Computed values

| Crystal | Symmetry | Case | Theory | Remark | Result |
|---|---|---|---|---|---|
| Ir(111) with no preadsorbed species | - | band of the wag of CH2 bonded to two Ir (one mode per cell) at the reacting site after the step Me* → CH2* + H* (earlier: Me is adsorbed alone), cell area 1.0 nm² | r2SCAN+rVV10 | not checked against measurements; other bonds also changed, which the equation doesn't show; the product may have lower forms | infrared intensity (per cell, field normal to the surface) 0.0 km/mol |
| ferroelectric LiTaO3 | R3c | vanadium substitutional on Li | HSE06 hybrid DFT | this charge state isn't settled | distance from the V atom to its nearest neighbour, O (charge +4) 1.75 Å; displacement of the V atom from the lattice site (charge +4) 0.15 Å; distance from the V atom to its nearest neighbour, O (charge +3) 1.78 Å; displacement of the V atom from the lattice site (charge +3) 0.21 Å; distance from the V atom to its nearest neighbour, O (charge +2) 1.96 Å; displacement of the V atom from the lattice site (charge +2) 0.17 Å |
| β-Si3N4(0001) surface terminated with 6.0 NH2 and 6.0 NH per nm² | - | band of the wag of CH2 bonded to two C (one mode per cell) at the reacting site after the step N-H* + Si(nPr)(OMe)3 → N-Si(nPr)(OMe)2* + MeOH, cell area 1.5 nm² | r2SCAN+rVV10 | the product may have lower forms | share of the named motion in the band 67 % |
| hydrogen-free a-SiOC containing 9 at.% carbon (Si42C10O64 cell) | - | reaction Si-C + HCl → Si-Cl + H-C of one molecule with one Si-C bond, at one 1.89 Å bond picked as typical, with the attacked Si bonded to 2 O and 2 C, and the leaving C to 4 Si at angles of 82°, 112° and 120° to the bond, with the molecule beside it, before it reacts | r2SCAN+rVV10 | the glass is a bond-switching model | Bader charge of the attacked Si 3.03 e; Bader charge of the leaving C -2.74 e; Bader charge of the molecule's Cl -0.36 e; Bader charge of the transferred H 0.35 e |
| wurtzite ZnO | - | nearest-neighbor Na_Zn–F_O pair, charge 0, Cs symmetry, local vibrational mode: the 2nd highest of 2, in a phonon gap | RPBE at r2SCAN's lattice | its lab check passed, but had no case like this | harmonic wavenumber 302 cm-1 |
| Ba-doped SrTiO3 perovskite (4 Ba replacing Sr per 8 f.u.) | - | one quasi-random cell, (111) film clamped to the lattice of SrRuO3, space group Cc, pseudocubic axes a ≤ b ≤ c | DFT-LDA | not checked against measurements; for one orientation of the dopants | lattice constant a 3.883 Å; lattice constant b 3.883 Å; lattice constant c 3.885 Å; volume per formula unit 58.58 Å³; mean bond angle at the anions that join octahedra 177.0 degrees; largest deviation of a cell angle from 90° 0.6 degrees |
| a-In-Zn-O (cation ratio In:Zn = 5:1) | - | In atom (neighbours O at 2.06, 2.06 and 2.17 Å; H at 1.85 and 1.94 Å; nearest metal In at 3.25 Å; 1.75 Å from the defect) at an O vacancy holding two H (charge 0; as two H on metals; the missing O was bonded to 3 In; nearest metals In at 1.8 Å, In at 2.3 Å, In at 2.4 Å, In at 3.1 Å and In at 3.3 Å) | r2SCAN meta-GGA | not checked against measurements; a learned potential made the glass; with the core hole its sign may differ | initial-state In 1s binding-energy shift (relative to its element's mean in the defect-free film) 0.38 eV; initial-state In 1s binding-energy shift (relative to the same atom without the defect) 0.44 eV |
| polar Pca2₁ phase of ZrO2 with 18.8 cat.% Tb and compensating vacancies on 4.69% of O sites | - | zero external stress, one Zr26Tb6O61 SQS supercell, one domain, index 1 for the long axis and 3 for the polar axis, pointing along P relative to fluorite | r2SCAN+rVV10 | not checked against measurements; the polar phase is strongly distorted; a more distorted form of the stress-free polar phase is lower | piezoelectric constant e33 -0.31 C/m²; piezoelectric constant e31 0.40 C/m²; piezoelectric constant e32 -0.42 C/m²; piezoelectric constant e15 0.18 C/m²; piezoelectric constant e24 0.78 C/m² |